Calculated properties

Q: What does transition-state theory on r2SCAN+rVV10 give for the reaction O-[C3H9Si]* + Ru(EtCp)2 → O-Ru(EtCp)* + [C3H9Si]EtCp (Ru(EtCp)2 = bis(ethylcyclopentadienyl)ruthenium) at a full inhibitor layer of (dimethylamino)trimethylsilane (bound by SiMe3(NMe2) + H* → SiC3H9* + C2H7N; 3.1 per nm²) on hydroxylated m-HfO2(-111) (2.3 terminal OH/nm², 2.3 bridging OH/nm²) (1.31 nm² cell, gas at 10 Pa) (remark: not checked against measurements; crowded by its periodic images; from a constrained structure, not a true saddle; the final products' energy is unknown; with estimated vibrations)?
A: The base-10 logarithm of the per-site net rate in s⁻¹ at 150 °C, assuming no competing reactions is -64.8, the base-10 logarithm of the per-site net rate in s⁻¹ at 250 °C, assuming no competing reactions is -52.7 and the base-10 logarithm of the per-site net rate in s⁻¹ at 350 °C, assuming no competing reactions is -44.4.

Q: What does transition-state theory on HSE06-D3(BJ)//r2SCAN+rVV10 give for the reaction O-H* + AlHMe2 → O-AlHMe* + CH4 (AlHMe2 = hydridodimethylaluminium) at a full inhibitor layer of (dimethylamino)trimethylsilane (bound by SiMe3(NMe2) + H* → SiC3H9* + C2H7N; 0.7 per nm²) on methylated amorphous SiO2 (a model of SiOCH), with 2.8 Si-CH3 and 1.4 OH per nm² (1.45 nm² cell, gas at 10 Pa) (remark: not checked against measurements; one patch of a glass that a learned potential made; the slab may have a lower form; with estimated vibrations)?
A: The base-10 logarithm of the per-site net rate in s⁻¹ at 150 °C, assuming no competing reactions is -9.0, the base-10 logarithm of the per-site net rate in s⁻¹ at 250 °C, assuming no competing reactions is -7.6 and the base-10 logarithm of the per-site net rate in s⁻¹ at 350 °C, assuming no competing reactions is -6.6.

Q: What does transition-state theory on optB88-vdW//r2SCAN+rVV10 give for the reaction [C4H9S]* + Ru(chd)(CO)3 → [C4H9S]Ru(chd)(CO)2* + CO (Ru(chd)(CO)3 = tricarbonyl(1,3-cyclohexadiene)ruthenium) at a full inhibitor layer of butanethiol (bound by BuSH → C4H9S* + ½ H2; 6.1 per nm²), less one molecule per cell, on bare Cu(111) (1.48 nm² cell, gas at 10 Pa) (remark: not checked against measurements; from a constrained structure, not a true saddle; the final products' energy is unknown; with estimated vibrations)?
A: The base-10 logarithm of the per-site net rate in s⁻¹ at 150 °C, assuming no competing reactions is -30.7, the base-10 logarithm of the per-site net rate in s⁻¹ at 250 °C, assuming no competing reactions is -25.2 and the base-10 logarithm of the per-site net rate in s⁻¹ at 350 °C, assuming no competing reactions is -21.4.

Q: What does transition-state theory on optB88-vdW//r2SCAN+rVV10 give for the reaction [C8H17S]* + HfCl4 → Cl* + [C8H17S]HfCl3 at a full inhibitor layer of 1-octanethiol (bound by OctSH → C8H17S* + ½ H2; 5.7 per nm²), less one molecule per cell, on clean Ru(0001) (1.57 nm² cell, gas at 10 Pa) (remark: not checked against measurements; from a constrained structure, not a true saddle; the products lie above the transition state; the reference layer relaxed to a lower form; the top may be a constrained point on the way into the layer; with estimated vibrations)?
A: The base-10 logarithm of the per-site net rate in s⁻¹ at 150 °C, assuming no competing reactions is -24.1, the base-10 logarithm of the per-site net rate in s⁻¹ at 250 °C, assuming no competing reactions is -18.2 and the base-10 logarithm of the per-site net rate in s⁻¹ at 350 °C, assuming no competing reactions is -14.2.

Q: What does transition-state theory on optB88-vdW//r2SCAN+rVV10 give for the reaction [C6H6N]* + Co(CO)3(NO) → [C6H6N]Co(CO)2(NO)* + CO at a full inhibitor layer of aniline (bound by aniline → C6H6N* + ½ H2; 4.5 per nm²) on clean (100)-oriented TiN surface (1.78 nm² cell, gas at 10 Pa) (remark: not checked against measurements; a higher saddle may lie on the way; no saddle was found; the products lie above the transition state; with estimated vibrations)?
A: The base-10 logarithm of the per-site net rate in s⁻¹ at 150 °C, assuming no competing reactions is -26.1, the base-10 logarithm of the per-site net rate in s⁻¹ at 250 °C, assuming no competing reactions is -21.5 and the base-10 logarithm of the per-site net rate in s⁻¹ at 350 °C, assuming no competing reactions is -18.3.

Q: What does transition-state theory on optB88-vdW//r2SCAN+rVV10 give for the reaction [C4H9S]* + HfCl4 → Cl* + [C4H9S]HfCl3* at a full inhibitor layer of butanethiol (bound by BuSH → C4H9S* + ½ H2; 5.3 per nm²), less one molecule per cell, on W(110), with half a layer of O in threefold hollows (2×1) (1.70 nm² cell, gas at 10 Pa) (remark: not checked against measurements; from a constrained structure, not a true saddle; the product can fall back, so it assumes a further step that takes 1 s; the reference layer relaxed to a lower form; the top may be a constrained point on the way into the layer; with estimated vibrations)?
A: The base-10 logarithm of the per-site net rate in s⁻¹ at 150 °C, assuming no competing reactions is -8.8, the base-10 logarithm of the per-site net rate in s⁻¹ at 250 °C, assuming no competing reactions is -7.3 and the base-10 logarithm of the per-site net rate in s⁻¹ at 350 °C, assuming no competing reactions is -7.8.